| Crystal | Symmetry | Method | Result | experiment |
|---|---|---|---|---|
| tetragonal GeAs | - | GGA-PBE | cell parameter a 3.731 Å; c lattice constant 6.035 Å; volumetric mass density 5.835 g/cm3; mean nearest-neighbour distance 2.528 Å; min. internuclear distance 2.528 Å | a = 3.715, c = 5.832 Å (tetragonal high-pressure phase (distorted NaCl), quenched, X-ray precession photographs), density = 6.1 g/cm³ (tetragonal high-pressure phase (distorted NaCl), quenched, X-ray density) |
| In4AlAsP4 | Cm, No. 8 | r²SCAN | cell parameter a 7.170 Å; cell parameter along the b axis 4.139 Å; c lattice constant 17.10 Å | - |